Simulation summary

monoclinic CdZn2PBr3 (No. 6) by r2SCAN+rVV10 => C46 -1.5 GPa
trigonal PbTiTeO6 (No. 163) by r²SCAN => energy separation between the two highest valence bands 1.18 eV
AcMgH5 (Cmcm) by r²SCAN => mean atoms-in-molecules (AIM) basin volume for Ac 23.0 Å3, mean atoms-in-molecules (AIM) basin volume for Mg 5.4 Å3, mean atoms-in-molecules (AIM) basin volume for H 9.4 Å3
monoclinic Tl6Se2S (No. 12) by HSE => computed E_gap 0.72 eV